Computed values

the gas-phase ion-pair formation e⁻ + n-C3F7OCH3 → C2F5⁻ + CH3OCF2⁺ + e⁻ (parent molecule: heptafluoropropyl methyl ether) was studied in r²SCAN-D4//ωB97X-D3(BJ) (remark: not checked against measurements), where its thermodynamic threshold energy at 0 K equals 9.23 eV.
Within rev-vdW-DF2, the reaction CH3C(CH2)CH2* → CH3C(CH)CH2* + H* on Al/Rh-terminated RhAl(110) (remark: this method missed its lab check) is found to have a forward barrier Ea,fwd, referenced to the adsorbed reactant of 0.85 eV.
Within ωB97X-D3(BJ), the reactant adduct in the vapor-phase ligand-exchange step TaI5 + AlH3 → TaHI4 + AlH2I (singlet spin state) is found to have an Al-I internuclear distance for the bond formed in going from reactants to products of 2.77 Å and a Mayer bond index of the Al-I bond that the reaction creates of 0.43.
Within harmonic transition-state theory on RPBE//rev-vdW-DF2, the elementary step CH3* + * → CH2* + H* on Mo(110) is found to have a log10 of the forward rate constant in s⁻¹ at 200 °C of 7.2, a log10 of the forward rate constant in s⁻¹ at 300 °C of 8.2, a log10 of the forward rate constant in s⁻¹ at 400 °C of 9.0 and a log10 kb (s⁻¹ per site, unit coverages) at 300 °C of 4.7.
Within r²SCAN+rVV10 with PBEsol's Born charges and ε∞, anatase TiO2 with 2 Y for Ti and 2 interstitial H in 8 formula units (lowest arrangement found, stress-free, space group P1, the ideal anatase cell's axes a ≤ b, single domain at 0 K and fixed strain) (remark: this method missed its lab check; the anatase cell is partly reconstructed) is found to have an a-axis relative permittivity between −1 and +1 MV/cm of 56.1, a P(1 MV/cm) − P(0) along a in the stiffer sense of 4.76 μC/cm2, a stored energy density at 1 MV/cm along a (stiffer field polarity) of 2.36 J/cm³, an induced polarization along the a axis at 1 MV/cm for the softer field polarity of 4.99 μC/cm2 and a dielectric energy density under 1 MV/cm applied in the more polarizable sense along a of 2.51 J/cm³.
gaseous CrH⁻ (quintet, anion of: chromium monohydride) was studied in r²SCAN-D4//ωB97X-D3(BJ) (remark: a ground state's spin is unsure), where its electronic energy difference E(septet) − E(quintet) equals -0.05 eV.
Within ωB97M-V//ωB97X-D3(BJ), the gas-phase dissociation TaClBr4⁺ (rearranged) → TaClBr3 + Br⁺ (remark: not checked against measurements; far from the other functionals) is found to have a dissociation energy at 0 K of 5.00 eV.
Within rev-vdW-DF2, the reaction Rh(chd)* + O* → Rh(cyclo[CH2CHCHCHCHCH])* + OH* on Rh(111) (chd: 1,3-cyclohexadiene) (remark: this method puts whole depositions too far uphill) is found to have an energy change of the surface reaction, each species adsorbed on its own of -0.16 eV.
V_O in a-In-Ga-Zn-O (In:Ga:Zn = 1:1:2) (162-atom cell, configuration 7, Fermi energy at the conduction band edge, ½O2 reference) was studied in HSE06 (relaxed in HSE06) (remark: a learned potential made the glass; not checked against measurements; corrected for the glass's own relaxation), where its sum of the lowest formation energy and the long-range migration barrier, charge +2 equals 3.95 eV.
Within DFT (LDA), ZrO2 in the tetragonal P42/nmc phase with 12.5% cerium substitution on the cation sublattice (epitaxially strained to the (001) plane of the polar phase at -2% biaxial strain, in its own lowest-energy orientation, single Zr28Ce4O64 SQS) (remark: not checked against measurements) is found to have a shortest pseudocubic lattice parameter of 4.967 Å, a median of the three pseudocubic lattice parameters of 5.138 Å and a longest edge of the pseudocubic cell of 5.151 Å.
Within binary-encounter-Bethe (BEB) theory on Hartree-Fock orbitals with an ωB97M-V threshold, gaseous TiOBr2 (name: dibromooxotitanium) (remark: not checked against measurements; Hartree-Fock's electronic state may differ from DFT's) is found to have a maximum total EI cross section of 11.7 Å² and an electron kinetic energy at the ionisation cross-section peak (E_peak) of 70 eV.
the decomposition AlFI* → AlI* + F* over Al-terminated γ-TiAl(110) was studied in RPBE//rev-vdW-DF2, where its forward barrier Ea,fwd, referenced to the adsorbed reactant equals 0.49 eV.
Within rev-vdW-DF2//r²SCAN+rVV10, GeH4 on pristine rutile-type SnO2(110) (coverage 0.78 per nm², reacted: split into GeH3 (on O) and H (on O), 1 Ge-H bond opened) (remark: not checked against measurements; electrons probably enter the slab's conduction band, so it's sensitive to the cell and method; depends on the slab's thickness; other products may be lower) is found to have an E_ads for reactive adsorption from the gas phase (negative if exothermic) of -2.74 eV.
Within DFT (r2SCAN), an O atom (bonded to 3 In and 1 Zn at 1.95 to 2.25 Å) in amorphous 3:1:2 indium-gallium-zinc oxide (defect-free, melt-quenched sample 2) (remark: such values missed their lab check; a learned potential made the glass) is found to have a C_Q(¹⁷O) of -1.85 MHz and an asymmetry parameter of the nuclear quadrupole interaction of 0.58.
Within HSE06 on r²SCAN geometries, a Zn atom (neighbours O at 1.87, 2.00 and 2.12 Å; H at 1.64 Å; nearest metal Ga at 2.95 Å; 1.64 Å from the defect) at interstitial H (charge -1; as H on metal; nearest metals Zn at 1.6 Å, In at 2.1 Å, Ga at 2.3 Å, Ga at 2.9 Å and Ga at 3.0 Å) in a-InGaZnO4 model prepared by cooling at 270 K/ps (remark: such values missed their lab check; a learned potential made the glass; usually not the lowest form at this charge) is found to have a ⁶⁷Zn C_Q of 26.0 MHz and an asymmetry parameter of the nuclear quadrupole interaction of 0.70.
Within DD-PBE0, O_i defect in amorphous In-Ga oxide, cation ratio In:Ga = 1:2 (at the position where it settles into a peroxide moiety at charge 0, one O bridging Ga atoms at 1.90 and 2.05 Å, the other bridging Ga atoms at 1.97 and 2.01 Å) (remark: a learned potential made the glass; not checked against measurements, and a related check on crystals missed; one site in one model; includes a lasting rearrangement of the glass) is found to have a (0/2-) CTL below the CBM of 1.83 eV and a (0/2-) CTL above the VBM of 2.25 eV.
An interstitial carbon atom in monoclinic HfO2 (P21/c) (charge +3, spin 1/2, about C1 symmetry, nucleus: Hf with 7 O at 2.01 to 2.33 Å, 4.52 Å from the atom with the most spin) was studied in PBEsol on HSE06 geometries (remark: this charge is never the stable one), where its N↑ − N↓ in the atom's Voronoi cell equals 0.007 electrons.
WCl5 adsorbed on a full inhibitor layer of aniline (bound by aniline + OH* → C6H6N* + H2O; 4.5 per nm²), less one molecule per cell, on amorphous Al2O3 film surface with an areal OH density of 7.2/nm² (1.11 nm² surface unit cell) was studied in optB88-vdW//r²SCAN+rVV10 (remark: not checked against measurements; one patch of a glass that a learned potential made; the slab has a lower form), where its energy change on adsorption of the intact molecule (negative if bound) equals -0.81 eV.
Within DFT (LDA), wurtzite GaN doped with 16.7% B on the cation sites ((0001)-oriented film at +1% biaxial strain, single Ga40B8N48 special quasirandom structure, monodomain) (remark: not checked against measurements; linear only in small strains; functionals disagree widely) is found to have a piezoelectric tensor element e33 of 0.50 C/m².
Within optB88-vdW//rev-vdW-DF2, SiCl2OC(CH3)(CHC(CH3)(O))* → SiClOC(CH3)(CHC(CH3)(O))* + Cl* on Si-terminated CoSi2(111) (remark: the same calculation in rev-vdW-DF2 missed its lab check; the top lies below the separated reactants or products) is found to have a forward barrier Ea,fwd, referenced to the adsorbed reactant of 0.06 eV.
Within transition-state theory on ωB97M-V//r²SCAN+rVV10, Mo(CO)6 adsorbed on a full inhibitor layer of 1,3-dimethylimidazol-2-ylidene (bound by IMe + H* → C5H9N2*; 0.7 per nm²) on amorphous SiO2 film surface with an areal OH density of 4.1/nm² (1.45 nm² surface unit cell) (remark: not checked against measurements; one patch of a glass that a learned potential made; the slab has a lower form; with estimated vibrations) is found to have an activation energy for molecular desorption from the Arrhenius equation at 250 °C of 0.53 eV, a log10[k_des,mol (s⁻¹)] at 150 °C of 10.1, a log10[k_des,mol (s⁻¹)] at 250 °C of 11.3 and a log10[k_des,mol (s⁻¹)] at 350 °C of 12.1.
Within r²SCAN on r²SCAN+rVV10 geometries, a surface Cu atom (bonded to 9 Cu, and to Cl of the adsorbate; level with the adsorbate-free surface's top heavy atom; one of 3 alike) beside reacted ZnCl2 (split into ClZn (on Cu) and Cl (on Cu)) on bare Cu(111) (coverage 1.14 per nm²) (remark: other products may be lower) is found to have a Bader charge on Cu in the ground state of 0.14 e and a Bader atomic charge q(Cu) in the core-hole final state, hole charge counted of 0.64 e.
*CH2C(O)CHC(CH2)O + *O → *CH2C(O)CHC(CH)O + *OH on Ru(10-11) was studied in harmonic transition-state theory on optB88-vdW//rev-vdW-DF2 (remark: the same calculation in rev-vdW-DF2 missed its lab check on barriers), where its log10(kf/s⁻¹) at 200 °C, per site at unit coverages equals -4.8, its log10(kf/s⁻¹) at 300 °C, per site at unit coverages equals -1.7, its log10(kf/s⁻¹) at 400 °C, per site at unit coverages equals 0.5 and its log10 kb (s⁻¹ per site, unit coverages) at 300 °C equals 4.7.
A surface O atom (bonded to H and 3 Zn; level with the adsorbate-free surface's top heavy atom) beside the adsorbed product of the step OH* + EtSH → SEt* + H2O on hydroxylated wurtzite ZnO(0001), with 5.6 bridging OH per nm² (coverage 0.92 per nm²) was studied in PBEsol ΔSCF on r²SCAN+rVV10 geometries (remark: its lab check passed, but had no case like this; the slab has an unscreened polarization field; the slab's own field lowers the top's lines by roughly 0.2 eV against the substrate's; the product may have lower forms), where its binding energy Eb of the oxygen 1s level with respect to the vacuum level of the surface without adsorbates (calibrated to one measured line) equals 534.57 eV and its oxygen 1s core-electron binding energy shift (ΔCEBE) from the same level in the substrate equals 1.05 eV.